First-principles data

Compound; Symmetry; System; Theory; Result
Re₂Cr₃C₄; R3m, #160; (01-12) face, no spin; r2SCAN; surface energy γ 3.4 J/m^2
VMg₂N₃; C2/m, #12; -; r2SCAN; mean atomic volume 9 Å3/atom
IrGe; Pnma, #62; -; Eliashberg theory (on r²SCAN's linear response, with PBEsol's spin-orbit correction); "ξ0 (clean limit, r2SCAN + any SOC correction) 82 nm; r2SCAN λ⟨ω²⟩ with spin-orbit correction where applied 170 meV²; r2SCAN logarithmically averaged phonon energy ħω_log, with the spin-orbit coupling correction if any 10.2 meV"
Ru₆ThY₂; C2/c, #15; -; r2SCAN; net magnetization 0.0 μB per atom